DFT results

* Mn14FeCo (space group #123), neutral vacancy on the manganese sublattice (site 4 of 5), 32-atom simulation cell, with respect to the elemental phases: DFT (r2SCAN) (remark: doubtful: the cell may not be fully relaxed) defect formation enthalpy ΔHf 0.60 eV
* Fr4AuBr3 (space group #65), neutral vacancy on the gold sublattice, 32-atom simulation cell, with respect to the elemental phases: DFT (r2SCAN) defect formation enthalpy ΔHf 0.68 eV
* W2Ru3Pt (space group #1): hybrid DFT (HSE06) density of states within about 0.4 eV of the Fermi energy 0.681 states/eV per atom
* Mg14InBi (space group #123), neutral vacancy on the magnesium sublattice (site 1 of 5), supercell of 32 atoms: hybrid DFT (HSE06) density of states within about 0.4 eV of the Fermi energy 0.340 states/eV per atom
* ZrRhPdAl (space group I-4m2), (100) surface, 4.1 Å film: DFT (r2SCAN) avg. NN distance rNN 2.578 Å, z_max − z_min of the slab's atomic positions 2.443 Å, minimum atomic pair distance r_min 2.566 Å
* CaCoMnGe2 (space group #119), neutral germanium on the manganese site, supercell of 25 atoms: hybrid DFT (HSE06) density of states within about 0.4 eV of the Fermi energy 0.246 states/eV per atom, DOS spin polarization near EF -3.43 %, total magnetization of the cell 24.85 μ_B, largest atomic spin magnetic moment 3.939 μ_B
* ZrTi3Se8, sheet: HISS theoretical energy gap between occupied and unoccupied states 0.741 eV
* WCr3Al2C2 (space group #156): PET-OMat-S (machine-learned potential) lowest zone-center optical phonon frequency (negative if imaginary) 75.79 cm⁻¹
* Hg4SSe2Te (space group #1), neutral vacancy on the selenium sublattice (site 1 of 2), 32-atom simulation cell, with respect to the elemental phases: DFT (r2SCAN) defect formation enthalpy ΔHf 1.24 eV
* MgPbSn4Se6 (space group P2/m), neutral Se vacancy (site 2 of 4), 24-atom cell, from the pure elements: SevenNet-0 (machine-learned potential) defect formation enthalpy ΔHf 1.46 eV
* YIrAl4Si2 (space group #123), zinc on the aluminum site, 1 of 16 replaced: DFT (r2SCAN) (remark: doubtful) substitutional energy 0.35 eV
* Ba2Sr8Mg (space group C2/m), (110) surface, 6.1 Å film: PET-MAD-S 1.6 (machine-learned potential) surface energy γ 0.42 J/m2